First-principles data

## CoAu2CuSn4(11-20) slab (No. 156), 10.3 Å film
DFT-PBEsol results
electron work function: 4.53 eV

## Ba2As(100) slab (No. 139), 9.8 Å film
DFT (r2SCAN) results
mean density of states in a window of roughly ±0.2 eV centred on EF: 0.643 states/eV per atom

## SrS2 (C2/c), (010) surface, 4.5 Å film
optB88-vdW results
E_vac − E_CBM: 3.29 eV

## SrPt2GaAl (No. 119), copper at the platinum position, 1 in 10
DFT-PBEsol results
substitution energy: 1.59 eV

## Ba2N2At (C2/c), (010) surface, 4.4 Å film
rev-vdW-DF2 results
remark: doubtful
mean density of states in a window of roughly ±0.2 eV centred on EF: 0.466 states/eV per atom

## orthorhombic CsAgCl2(001) slab, 5.5 Å film
DFT (r2SCAN) results
ionization potential: 5.66 eV

## Cu7GaSi2 (No. 139)
DFT (r2SCAN) results
mean density of states in a window of roughly ±0.2 eV centred on EF: 0.275 states/eV per atom

## Zr2Ni4GaSb(10-10) slab (No. 164), 3.6 Å film
DFT-PBEsol results
mean density of states in a window of roughly ±0.2 eV centred on EF: 0.886 states/eV per atom